(101̄0)-oriented FePt₅ surface (space group P6̄2m), 16.5 Å film | HSE03 | magnetic moment: 1.0 μ_B/atom
PdPt3Ni6 (space group Pm) | PBEsol+DMFT | largest screened d-shell local moment in the paramagnetic phase: 0.471 μ_B | largest instantaneous d-shell magnetic moment: 1.063 μ_B | m*/m_band: 2.087
AuIn₆Bi₂ (space group P2/m) | GGA-PBEsol | ΔEf: 0.0 eV atom⁻¹
(1 0 1)-oriented Ru₂ZnAl₃ surface (space group P4/mmm), 5.8 Å film | HISS+SOC (remark: doubtful: it includes the strain energy of another functional's geometry) | γ_surf: 2.6 J/m^2
LaFeCoB₂ (space group I4̄m2), neutral B-site vacancy (V_B), 25-atom cell | GGA-PBEsol | DOS near EF (about ±0.4 eV): 0.759 states/eV per atom | spin polarization near the Fermi level: -18.02 % | net magnetic moment of the simulation cell (spin only): 2.4 μ_B | highest spin moment of any atom: 1.096 μ_B
(0 1 0)-oriented Cd₄ZnS₃Se₂ surface (space group Cm), 4.1 Å film | HSE03 | valence band maximum below the vacuum level: 6.4 eV
(1 1 0)-oriented TaW₂Mo surface (space group P4mm), 4.5 Å film | r²SCAN | γ_surf: 3.2 J/m^2
RbKTeF₆ (space group P3), neutral Xe interstitial defect (Xeᵢ), 27-atom cell | rSCAN | computed widest DOS gap near the Fermi level EF: 5.163 eV | computed energy gap between occupied and unoccupied states: 5.163 eV
KAgF₅, (100) thin film, about 13 Å thick (on the ordered crystal's own axes) | GGA-PBEsol | unit-cell parameter a: 4.167 angstrom | b: 6.136 angstrom | mean nearest-neighbor separation: 2.054 angstrom | z_max − z_min of the atomic positions: 11.27 angstrom
TaNb₅As₃P₃ (space group Imm2), neutral P on the As site (P_As) (site 3 of 3), 48-atom cell, from the pure elements | r2SCAN+SOC (remark: doubtful: it includes the strain energy of another functional's geometry) | E_form: -0.6 eV
Ga₂AlNP₂ (space group Cm), In-on-Ga substitution (In_Ga) (site 1 of 4), 1 in 12 | GGA-PBEsol | ΔE_sub: 0.3 eV
La3YNi8 (space group Cm) | r²SCAN | unit-cell parameter a: 8.897 angstrom | b: 5.136 angstrom | c-axis lattice parameter: 8.900 angstrom
PtNiPb₂O₆ (space group R3) | WC (remark: not the ground state) | DOS near EF (about ±0.4 eV): 0.371 states/eV per atom | spin polarization near the Fermi level: -31.01 % | highest spin moment of any atom: 1.374 μ_B
In₃GaNAs₃ (space group P1) | r²SCAN | unit-cell parameter a: 4.048 angstrom | b: 7.000 angstrom | c-axis lattice parameter: 7.016 angstrom | crystallographic density Dx: 5.782 g/cc | mean nearest-neighbor separation: 2.328 angstrom | average distance d_avg from N to the 4 nearest atoms: 2.219 angstrom
CaPtGa₅ (space group P4/mmm), Cd-on-Ga substitution (Cd_Ga) (12-fold site), 1 in 20 | r²SCAN | unit-cell parameter a: 4.385 angstrom | c-axis lattice parameter: 6.827 angstrom | average distance from the dopant site to its 12 nearest neighbors: 3.054 angstrom | volumetric strain based on volume per atom: 0.981 %
TaMo₃Se₆Te₂ (space group P3m1), Sb-on-Mo substitution (Sb_Mo) (site 2 of 3), 1 in 9 | GGA-PBEsol (remark: doubtful: it includes the strain energy of another functional's geometry) | ΔE_sub: 3.4 eV